- ordered ZnTe0.2Se0.8 (I-4m2, no. 119), tellurium-on-zinc antisite (TeZn), 4e Wyckoff site, (x, y, z) = (0, 0, 0.19): r2SCAN with HSE06 band edges (remark: further charges may be stable) transition level above valence band (+2/+1) 0.35 eV, transition level below conduction band (+2/+1) 1.72 eV, transition level above valence band (+1/0) 0.69 eV, transition level below conduction band (+1/0) 1.38 eV, transition level above valence band (0/-2) 1.80 eV, transition level below conduction band (0/-2) 0.26 eV
- scheelite scandium orthovanadate, hydrogen at an interstitial site (H(i)): r2SCAN with HSE06 band edges transition level above valence band (+1/0) 2.79 eV, transition level below conduction band (+1/0) 1.19 eV
- anatase (titanium(IV) oxide), lithium at an interstitial site (Li(i)): DFT-HSE06 transition level above valence band (+1/0) 3.68 eV, transition level below conduction band (+1/0) 0.00 eV
- Hf2ON2 (P1), C on N's site, site 1a at 0.5 0.26 0.03: DFT-HSE06 (remark: further charges may be stable) transition level above valence band (+3/-1) 1.18 eV, transition level below conduction band (+3/-1) 1.98 eV
- monoclinic zinc diarsenide, silicon replacing arsenic (SiAs), 4e Wyckoff site, (x, y, z) = (0.39, 0.58, 0.72): r2SCAN with HSE06 band edges transition level above valence band (0/-1) 0.03 eV, transition level below conduction band (0/-1) 0.88 eV
- C7H14N2O4 (P-1), H vacancy, site 2i at -0.01 0.18 0.97: r2SCAN+rVV10 with HSE06 band edges transition level above valence band (+1/0) 1.25 eV, transition level below conduction band (+1/0) 4.74 eV, transition level above valence band (0/-1) 2.41 eV, transition level below conduction band (0/-1) 3.58 eV
- wurtz-kesterite Ag2ZnSiS4, silver vacancy (VAg), Wyckoff position 2a (0, 0.15, 0): r2SCAN with HSE06 band edges transition level above valence band (0/-1) 0.17 eV, transition level below conduction band (0/-1) 2.78 eV
- yttrium vanadate (Cmcm, no. 63), neodymium replacing yttrium (Nd(Y)): DFT-HSE06 (remark: further charges may be stable; 4f levels left out) transition level above valence band (+2/0) 0.74 eV, transition level below conduction band (+2/0) 4.14 eV